Calculated properties

- InGaSb2(001) (P-4m2) [zincblende (100)] covered by ScAs(100) (Fm-3m): r2SCAN+rVV10 shortest distance across 2.47 Å, interface dipole -0.17 eV
- CuS on CdS(0001): DFT-r2SCAN interface energy 0.73 J/m²
- P63/mmc CrSb(10-10) on P-4m2 Si3Ge(210) [diamond structure (310)]: r2SCAN+rVV10 (remark: this method failed a lab check: work of separation) work of separation 1.84 J/m²
- interface between Pt3Sn(111) and corundum-type Al2O3(0001): r2SCAN+rVV10 (remark: this method failed a lab check: a work of adhesion's change between two substrates) work of separation 1.21 J/m², work of adhesion (at most twice the metal's surface energy) 1.21 J/m², contact angle 107 degrees
- SrNb2O6(011) (P2_1/c) covered by LiO(10-10) (P6_3/mmc): r2SCAN+rVV10 work of separation 1.14 J/m², shortest distance across 1.97 Å, interface dipole -0.54 eV
- Zr in place of Ni at the interface of NiSi(001) on Si(001), 0.56×10¹⁴ per cm²: DFT-r2SCAN (remark: another sort of site lies lower; an idealized interface; this method failed its lab check) shift of the electron barrier (doped less clean) -0.05 eV
- Lu3Si5 on InAs(001): DFT-r2SCAN interface energy 0.26 J/m²
- NiSi2(111) (Fm-3m) covered by CaF2(111) (Fm-3m): r2SCAN+rVV10 (remark: an idealized interface; this method failed its lab check) inverse interface capacitance with frozen ions 3.1 m²/F, added equivalent oxide thickness with frozen ions 1.1 Å
- Sc3Si5(11-20)/Si(001) interface with interstitial Cl, impurity sheet density 1.12×10¹⁴ cm⁻²: DFT-r2SCAN (remark: another sort of site lies lower; a lone dopant may differ; an idealized interface; this method failed its lab check) energy relative to the main interface site (as an interstitial, in the interior of Si) 3.41 eV, energy relative to the main interface site (as an interstitial, in the interface) 0.00 eV, energy relative to the main interface site (in place of Si, in the interface) -0.80 eV, energy relative to the main interface site (in place of Si, in the interior of Sc3Si5) 0.56 eV, energy relative to the main interface site (as an interstitial, in the interior of Sc3Si5) 1.54 eV
- CuGaS2(110) (I-42d)/MnS(100) (Fm-3m): r2SCAN+rVV10 with HSE06 band edges valence offset (film less substrate) 0.39 eV, conduction offset (film less substrate) -0.25 eV
- 1L SnSe2/1T-TaSe2 interface: r2SCAN+rVV10 with HSE06 band edges (remark: this method failed a lab check: a barrier's change between two contacts, against spectra) electron barrier 0.22 eV, hole barrier 1.215 eV
- In2Ge2O7(110) (C2/m)/Te(10-10) (P3_121): r2SCAN+rVV10 with HSE06 band edges valence offset (film less substrate) -3.70 eV, conduction offset (film less substrate) -0.24 eV
- Ti3Pt5/3C-SiC(110) Schottky junction: DFT-r2SCAN interface energy 1.78 J/m²
- monolayer SiH stacked on monolayer HfNBr: r2SCAN+rVV10 binding energy 8.83 meV/Å², spacing 2.688 Å, interface dipole 0.041 eV
- film of LaO0.91N0.39 on InSb: dielectric-dependent PBE0 (remark: a learned potential made the glass; this method failed its lab check) calculated insulator gap 2.800 eV
- PrAlO3(0001) (R-3c) covered by Ru(0001) (P6_3/mmc): r2SCAN+rVV10 (remark: this method failed a lab check: work of separation) work of separation 1.16 J/m²